CaCu2Ga5 (Immm, orthorhombic)
functional: r²SCAN
ε′(633 nm): -11
optical dielectric constant (imaginary part, 633 nm): 40

Ca4CuAl3 (Pmm2)
functional: r²SCAN
ε′(633 nm): -6.9
optical dielectric constant (imaginary part, 633 nm): 11

Mg3Ni4Ge4 (Immm, orthorhombic)
functional: r²SCAN
ε′(633 nm): -0.14
optical dielectric constant (imaginary part, 633 nm): 19

Sr2Ca2Zn3Si5 (P-6m2, hexagonal)
functional: r²SCAN
ε′(633 nm): 6.5
optical dielectric constant (imaginary part, 633 nm): 18

ZrVB2 (Amm2, orthorhombic)
functional: r²SCAN
ε′(633 nm): 5.1
optical dielectric constant (imaginary part, 633 nm): 21

Ca3Si (Pnma)
functional: r²SCAN
ε′(633 nm): -0.04
optical dielectric constant (imaginary part, 633 nm): 20

V4GaC2P (P-6m2, hexagonal)
functional: r²SCAN
ε′(633 nm): 6.0
optical dielectric constant (imaginary part, 633 nm): 20

Hf2Ni2Cu3 (C2/m, monoclinic)
functional: r²SCAN
ε′(633 nm): -1.3
optical dielectric constant (imaginary part, 633 nm): 18

YRh2Al2 (P4/nmm)
functional: r²SCAN
ε′(633 nm): -2.8
optical dielectric constant (imaginary part, 633 nm): 16

ScRhPtCu (F-43m, cubic)
functional: r²SCAN
ε′(633 nm): -5.0
optical dielectric constant (imaginary part, 633 nm): 27

La2Zn2Ga (Cmmm, orthorhombic)
functional: r²SCAN
ε′(633 nm): -2.9
optical dielectric constant (imaginary part, 633 nm): 20

LaMg4Ir2 (P42/mnm, tetragonal)
functional: r²SCAN
ε′(633 nm): -5.4
optical dielectric constant (imaginary part, 633 nm): 21

Sn6TeSe5 (C2/m, monoclinic)
functional: r2SCAN+rVV10
ε′(633 nm): 12
optical dielectric constant (imaginary part, 633 nm): 44

Ti4Ga5Sn (P4/m, tetragonal)
functional: r²SCAN
ε′(633 nm): 3.8
optical dielectric constant (imaginary part, 633 nm): 19

VCrMn2 (P4/mmm, tetragonal)
functional: r²SCAN
ε′(633 nm): 9.0
optical dielectric constant (imaginary part, 633 nm): 17

LaIr (Cmcm, orthorhombic)
functional: r²SCAN
ε′(633 nm): 3.8
optical dielectric constant (imaginary part, 633 nm): 34